First-principles data

Task: estimate the r2SCAN+rVV10 result for a-(Ta<sub>2</sub>O<sub>5</sub>)<sub>0.439</sub>(GeO<sub>2</sub>)<sub>0.561</sub> (remark: a learned potential made the glass; this method failed its lab check; its conductivities tend to be low).
Answer: Allen-Feldman thermal conductivity (100 K) 0.333 W/(m K), Allen-Feldman thermal conductivity (150 K) 0.436 W/(m K), Allen-Feldman thermal conductivity (200 K) 0.507 W/(m K), Allen-Feldman thermal conductivity (250 K) 0.559 W/(m K), Allen-Feldman thermal conductivity (400 K) 0.651 W/(m K) and Allen-Feldman thermal conductivity (500 K) 0.683 W/(m K)

Q: What does r2SCAN+rVV10 give for amorphous Ti38Zr33Nb29 oxide (remark: a learned potential made the glass; this method failed its lab check; its conductivities tend to be low)?
A: The Allen-Feldman thermal conductivity (100 K) is 0.473 W/(m K), the Allen-Feldman thermal conductivity (150 K) is 0.679 W/(m K), the Allen-Feldman thermal conductivity (200 K) is 0.829 W/(m K), the Allen-Feldman thermal conductivity (250 K) is 0.938 W/(m K), the Allen-Feldman thermal conductivity (400 K) is 1.12 W/(m K) and the Allen-Feldman thermal conductivity (500 K) is 1.17 W/(m K).